First-principles data

Q: What does PBE give for In2Ga2P3As (Pm)?
A: The energy of formation is -0.29 eV per atom.

Task: estimate the LDA result for Zn2HgBeTe4 (C2) (+2.4% biaxial strain in the (001) plane).
Answer: mean electron mass 0.07 electron masses

Q: What does PBE+D3(BJ) give for ordered Al1.5Ga0.5O3 (Cm) (-3% biaxial strain in the (010) plane)?
A: The mean electron mass is 0.38 electron masses.

Task: estimate the HSE06 result for ordered PbSe0.75S0.25 (Pm-3m).
Answer: theoretical band gap 0.81 eV

Q: What does PET-OMAD-S+D3(BJ) (machine-learned potential) give for GaCuPCl (I212121) (+1% biaxial strain in the (100) plane)?
A: The volume is 19.6 Å³ per atom.

Task: estimate the PET-MAD-S 1.6 (machine-learned potential) result for WHfN (Cm).
Answer: bulk modulus 264 GPa

Task: estimate the PET-OMat-S+D3(BJ) (machine-learned potential) result for anatase titanium(IV) oxide (-1% uniaxial strain along [110]).
Answer: energy relative to the unstrained cell 0.614 meV/atom and uniaxial stress, positive in tension -1.673 GPa

Task: estimate the PBE result for K2TaSbO6 (P4/mmm) (at 10 GPa).
Answer: volume 12.3 Å³ per atom

Task: estimate the SevenNet-0 (machine-learned potential) result for Cu2SrN2 (P2/m) (+1.5% biaxial strain in the (010) plane).
Answer: energy relative to the unstrained cell 3.241 meV/atom and mean in-plane stress, positive in tension 2.382 GPa

Q: What does r2SCAN give for calcium carbonate (P321)?
A: The density is 2.678 g/cm³, the mean distance to the nearest neighbour is 1.506 Å, the lattice constant a is 4.994 Å, the lattice constant c is 8.619 Å and the shortest distance from Ca to another atom is 2.358 Å.
Measurements on CaCO3 (calcite, R-3c) find a density of 2.712 g/cm³ (298 K, X-ray density).

Q: What does PBE give for a two-dimensional structure of Ga5InTe5Se (+0.75% biaxial strain in its plane)?
A: The theoretical smallest direct gap is 1.291 eV.

Task: estimate the revPBE result for MoTi4N5 (P-6m2).
Answer: volume 10.0 Å³ per atom

Task: estimate the LDA result for a two-dimensional structure of magnesium diiodide.
Answer: electron affinity 2.97 eV

Q: What does PET-MAD-S 1.6 (machine-learned potential) give for NbLiSe3 (C2)?
A: The energy relative to the C2/m order is 63.30 meV/atom.

Q: What does PBE give for YHF (F-43m) (at 4 GPa)?
A: The lattice constant a is 5.335 Å, the density is 4.764 g/cm³, the mean distance to the nearest neighbour is 2.310 Å, the shortest distance from F to its first shell of neighbours is 2.310 Å, the longest distance from F to its first shell of neighbours is 2.310 Å and the change in volume is -4.012 %.

Q: What does r2SCAN give for TiMn2 (P63/mmc) (-1.5% biaxial strain in the (0001) plane)?
A: The density of states within about 0.4 eV of the Fermi level is 1.188 states/eV per atom, the energy relative to the unstrained cell is 6.517 meV/atom and the mean in-plane stress, positive in tension is -5.611 GPa.

Task: estimate the PBE result for AlMn2VO6 (R3) (remark: not the ground state).
Answer: net moment 1.00 μB per atom

Task: estimate the PBE result for Ag5In3O4 (C2/m) (at 5 GPa).
Answer: lattice constant a 8.689 Å, lattice constant b 6.630 Å, lattice constant c 6.930 Å, density 7.888 g/cm³ and mean distance to the nearest neighbour 2.197 Å

Q: What does BLYP give for NbPb2ScO6 (Amm2) (remark: doubtful)?
A: The mean electron mass is 1.07 electron masses.

Q: What does r2SCAN give for gallium monoarsenide (P63/mmc)?
A: The density of states within about 0.2 eV of the Fermi level is 0.381 states/eV per atom and the mean Fermi velocity is 8.290 10⁵ m/s.

Task: estimate the PBEsol result for ordered ZnSe0.25Te0.75 (P-4m2).
Answer: density 5.665 g/cm³, mean distance to the nearest neighbour 2.568 Å, lattice constant a 4.226 Å, lattice constant c 11.87 Å and mean distance from the Zn site to its 4 nearest neighbours 2.583 Å

Q: What does MACE-MPA-0 (machine-learned potential) give for SbGaP2 (P3m1)?
A: The volume is 26.5 Å³ per atom.

Task: estimate the rev-vdW-DF2 result for Sc2Ge2Te5 (P-3m1) (-2.4% uniaxial strain along [0001]).
Answer: theoretical band gap 0.63 eV

Task: estimate the PBEsol result for Pt2Fe3Re3 (Amm2) (-4.5% uniaxial strain along [001], other dimensions held).
Answer: mean distance to the nearest neighbour 2.491 Å, shortest distance from Pt to its first shell of neighbours 2.521 Å and longest distance from Pt to its first shell of neighbours 2.701 Å